Calculated properties

## 4H-carborundum, C-on-Si antisite defect neighboring an Al dopant on a Si site (CSi–AlSi), 4H polytype, charge 0, spin 1/2, on the quasi-cubic site of Si and the quasi-cubic site of Si, about C1 symmetry, nucleus: Si with 4 C at 1.86 to 1.94 Å, 1.94 Å from the atom with the most spin
DD-PBE0 on HSE06 geometries results
remark: the isotropic part lacks core polarization
isotropic ²⁹Si hyperfine parameter A_iso: 19.5 MHz
²⁹Si anisotropic hyperfine parameter b (with A∥ = a + 2b): -0.41 MHz

## diamond cubic elemental silicon [Fd-3m, cubic], H in an interstitial position neighboring substitutional S (H_i–S_Si), charge 0, spin 1/2, about C3v symmetry, nucleus: Si with 4 Si at 2.35 to 2.36 Å, 3.86 Å from the atom with the most spin, mean of 3 alike
DD-PBE0 on HSE06 geometries results
remark: the cell is far too small for this state; the isotropic part lacks core polarization
isotropic ²⁹Si hyperfine parameter A_iso: -21.4 MHz
²⁹Si anisotropic hyperfine parameter b (with A∥ = a + 2b): -0.57 MHz